crystal  space group  system  method  remark  bulk modulus K [GPa]  experimental value
Al2MgSe2S2  P-4  2 + 2 superlattice  DFT (PBEsol)  -  38  -
ZnAuLa2SiGe  P-6m2  1 + 1 superlattice  PET-MAD-S 1.6 (machine-learned potential)  -  71  -
Co4Rh  C2/m  -  PET-OMat-S (machine-learned potential)  -  156  -
Zr2Si  P4/nmm  -  HSE06 hybrid DFT  -  125  -
RuHfSi  P-6m2  -  DFT (PBEsol)  -  200  -
Al4PtNi  Pmmn  2 + 2 superlattice  r2SCAN meta-GGA  -  132  -
MnZr4  I4/m  -  MACE-MPA-0 (machine-learned potential)  -  94  -
Ni2Pd2Fe6CoMn  Pm  1 + 1 superlattice  PET-OMat-S (machine-learned potential)  -  130  -
AlPt2  I4/mmm  -  PET-OMat-S (machine-learned potential)  -  199  -
NiCoZr2Ge2  Pmc21  1 + 1 superlattice  SevenNet-0 (machine-learned potential)  -  156  -
Cr2HfZrTa2C6  Pmn21  2 + 2 superlattice  SevenNet-0 (machine-learned potential)  not the ground state  255  -
Pt4V  I4/m  -  PET-OMat-S (machine-learned potential)  -  234  -
AlCoGe  Pnma  -  PET-OMat-S (machine-learned potential)  -  117  -
NbTaB3  Amm2  1 + 1 superlattice  PET-OMat-S (machine-learned potential)  -  276  -
purple plague (Al2Au)  Fm-3m  -  WC  -  108  -
GaAuCu2S4  I-42m  -  MACE-MPA-0 (machine-learned potential)  -  74  -
BiAgSr  P63mc  -  DFT (PBEsol)  -  39  -
CdHgSSe  R3m  -  Stillinger-Weber (force field)  -  58  -
BaSrO2  P-3m1  2 + 2 superlattice  PET-OMAD-S (machine-learned potential)  -  78  -
Sr2SiGeO6  P4/mmm  1 + 1 superlattice  DFT (PBEsol)  -  199  -
TlHfSc2  P4/mmm  -  PET-OMat-S (machine-learned potential)  -  66  -
CrGeO2  R-3m  -  PET-OMat-S (machine-learned potential)  -  132  -
Ta2LiNaO6  R3  1 + 1 superlattice  SevenNet-l3i5 (machine-learned potential)  -  104  -
Cu2InAlS2Te2  P1  -  PET-MAD-S 1.6 (machine-learned potential)  -  60  -
Hf4MnFeIr2  P4/nmm  2 + 2 superlattice  SevenNet-0 (machine-learned potential)  -  172  -
ZnO  -  -  DFT-LDA  -  158  bulk modulus = 142.6 GPa (wurtzite)
GaInCu2Ag2Sc2  P-4m2  1 + 1 superlattice  PET-MAD-S 1.6 (machine-learned potential)  -  91  -
NiCoWMo  P4/nmm  1 + 1 superlattice  DFT (PBEsol)  -  277  -
CuPdTe2Se2  P2  2 + 2 superlattice  DFT (PBEsol)  -  71  -
Zr2SrBaAs4  P-3m1  2 + 2 superlattice  SevenNet-0 (machine-learned potential)  -  57  -
AlInCu2S2TeSe  P1  1 + 1 superlattice  PET-MAD-S 1.6 (machine-learned potential)  -  63  -
TaSbRh6  P4/mmm  1 + 1 superlattice  DFT (PBEsol)  -  258  -